Computed values

r2SCAN run on RuSi in Pm-3m, In migration by the vacancy mechanism, on Ru's site, paired with a vacancy of Ru (remark: this method missed its lab check; may not be converged with the cell's size) finished: activation energy of diffusion at a fixed vacancy concentration = 2.97 eV
r2SCAN run on hexagonal titanium aluminum carbide Ti₂AlC in P6₃/mmc, #194, vacancy-mediated migration of Y, substitutional on the Al site, paired with V_Al (remark: this method missed its lab check) finished: activation energy of diffusion at a fixed vacancy concentration = 0.81 eV
PBEsol on r²SCAN geometries run on hexagonal molybdenum carbide MoC in P6̄m2, #187, vacancy-mediated migration of Ir, substitutional on the Mo site, paired with V_Mo (remark: the same calculation in r2SCAN missed its lab check) finished: activation energy of diffusion at a fixed vacancy concentration = 3.15 eV
optB86b-vdW on r²SCAN geometries run on TaSi2 in P6222, In migration by the vacancy mechanism, on Si's site, paired with a vacancy of Si (remark: the same calculation in r2SCAN missed its lab check) finished: activation energy of diffusion at a fixed vacancy concentration = 0.67 eV
PBEsol on r²SCAN geometries run on trigonal intermetallic Ni₂Al₃ in P3̄m1, #164, vacancy-mediated migration of Bi, from substitutional Bi on the Ni sublattice plus an Ni vacancy, the most stable pair having Bi on an Al site (remark: the same calculation in r2SCAN missed its lab check; an upper bound) finished: activation energy of diffusion at a fixed vacancy concentration = 1.08 eV
optB86b-vdW on r²SCAN geometries run on HfB2 in P6/mmm, La migration by the vacancy mechanism, on Hf's site, paired with a vacancy of Hf (remark: the same calculation in r2SCAN missed its lab check; may not be converged with the cell's size) finished: activation energy of diffusion at a fixed vacancy concentration = 6.24 eV
r2SCAN run on tetragonal molybdenum silicide MoSi₂ in I4/mmm, #139, vacancy-mediated migration of Sc, substitutional on the Mo site, paired with V_Mo (remark: this method missed its lab check; may not be converged with the cell's size; an upper bound) finished: activation energy of diffusion at a fixed vacancy concentration = 6.10 eV
PBEsol on r²SCAN geometries run on hexagonal vanadium aluminum carbide V₂AlC in P6₃/mmc, #194, vacancy-mediated migration of Ir, substitutional on the Al site, paired with V_Al (remark: the same calculation in r2SCAN missed its lab check) finished: activation energy of diffusion at a fixed vacancy concentration = 1.20 eV
optB86b-vdW on r²SCAN geometries run on hexagonal niobium boride NbB₂ in P6/mmm, #191, vacancy-mediated migration of Ca, substitutional on the Nb site, paired with V_Nb (remark: the same calculation in r2SCAN missed its lab check) finished: activation energy of diffusion at a fixed vacancy concentration = 6.13 eV
PBEsol on r²SCAN geometries run on trigonal tungsten carbide W₂C in P3̄1m, #162, vacancy-mediated migration of Re, substitutional on the W site, paired with V_W (remark: the same calculation in r2SCAN missed its lab check) finished: activation energy of diffusion at a fixed vacancy concentration = 2.55 eV
r2SCAN run on orthorhombic titanium silicide TiSi in Pnma, #62, vacancy-mediated migration of Pd, Ti-site substitution plus Ti vacancy, b < c < a cell convention (remark: this method missed its lab check) finished: activation energy of diffusion at a fixed vacancy concentration = 2.81 eV
RPBE on r²SCAN geometries run on NiAl in Pm-3m, Cr migration by the vacancy mechanism, on Al's site, paired with a vacancy of Al (remark: the same calculation in r2SCAN missed its lab check) finished: activation energy of diffusion at a fixed vacancy concentration = 1.96 eV
r2SCAN run on Ni3Si in Pm-3m, Ca migration by the vacancy mechanism, on Ni's site, paired with a vacancy of Ni (remark: this method missed its lab check) finished: activation energy of diffusion at a fixed vacancy concentration = 0.68 eV
r2SCAN run on cubic intermetallic Mo₃Al in Pm3̄n, #223, vacancy-mediated migration of Zr, substitutional on the Mo site, paired with V_Mo (remark: this method missed its lab check; an upper bound) finished: activation energy of diffusion at a fixed vacancy concentration = 3.34 eV
r2SCAN run on hexagonal vanadium nitride VN in P6̄m2, #187, vacancy-mediated migration of Mn, substitutional on the N site, paired with V_N (remark: this method missed its lab check; a lower path may be missing) finished: activation energy of diffusion at a fixed vacancy concentration = 2.88 eV
PBEsol on r²SCAN geometries run on cubic titanium carbide TiC in Fm3̄m, #225, vacancy-mediated migration of Rh, substitutional on the Ti site, paired with V_Ti (remark: the same calculation in r2SCAN missed its lab check; an upper bound; a lower path may be missing) finished: activation energy of diffusion at a fixed vacancy concentration = 4.63 eV
optB86b-vdW on r²SCAN geometries run on cubic intermetallic RuTi in Pm3̄m, #221, vacancy-mediated migration of Fe, substitutional on the Ru site, paired with V_Ru (remark: the same calculation in r2SCAN missed its lab check; an upper bound) finished: activation energy of diffusion at a fixed vacancy concentration = 4.02 eV
RPBE on r²SCAN geometries run on cubic hafnium carbide HfC in Fm3̄m, #225, vacancy-mediated migration of Co, substitutional on the Hf site, paired with V_Hf (remark: the same calculation in r2SCAN missed its lab check; a lower path may be missing) finished: activation energy of diffusion at a fixed vacancy concentration = 2.27 eV
optB86b-vdW on r²SCAN geometries run on cubic niobium carbide NbC in Fm3̄m, #225, vacancy-mediated migration of Ag, substitutional on the C site, paired with V_C (remark: the same calculation in r2SCAN missed its lab check) finished: activation energy of diffusion at a fixed vacancy concentration = 3.09 eV
r2SCAN run on cubic intermetallic RuAl in Pm3̄m, #221, vacancy-mediated migration of Ir, substitutional on the Ru site, paired with V_Ru (remark: this method missed its lab check) finished: activation energy of diffusion at a fixed vacancy concentration = 2.48 eV
r2SCAN run on hexagonal palladium silicide Pd₂Si in P6̄2m, #189, vacancy-mediated migration of Ti, substitutional on the Pd site, paired with V_Pd (remark: this method missed its lab check) finished: activation energy of diffusion at a fixed vacancy concentration = 1.26 eV
RPBE on r²SCAN geometries run on hexagonal molybdenum phosphide MoP in P6̄m2, #187, vacancy-mediated migration of vanadium, substitutional on the Mo site, paired with V_Mo (remark: the same calculation in r2SCAN missed its lab check) finished: activation energy of diffusion at a fixed vacancy concentration = 3.81 eV
PBEsol on r²SCAN geometries run on trigonal tantalum carbide Ta₂C in P3̄m1, #164, vacancy-mediated migration of Cd, substitutional on the Ta site, paired with V_Ta (remark: the same calculation in r2SCAN missed its lab check) finished: activation energy of diffusion at a fixed vacancy concentration = 2.82 eV
r2SCAN run on cubic intermetallic RhAl in Pm3̄m, #221, vacancy-mediated migration of Sc, substitutional on the Al site, paired with V_Al (remark: this method missed its lab check) finished: activation energy of diffusion at a fixed vacancy concentration = 2.23 eV